DFT results

formula, symmetry, case, theory, result
orthorhombic Al2InPAs2, Imm2, at 2 GPa, r²SCAN, longest center-to-vertex distance in the Al coordination polyhedron 2.442 Å; volume change -2.530 %
orthorhombic AlGa5N6, Cmmm, -, r²SCAN, longest center-to-vertex distance in the Al coordination polyhedron 2.095 Å
monoclinic Al3GaP3Sb, Cm, -2% uniaxial strain along [010], HSE06, longest center-to-vertex distance in the Al coordination polyhedron 2.594 Å; average transverse strain 0.464 %
orthorhombic AlGa2InSb4, Amm2, -2% biaxial strain in the (100) plane, r²SCAN, longest center-to-vertex distance in the Al coordination polyhedron 2.697 Å; (100) out-of-plane strain 1.319 %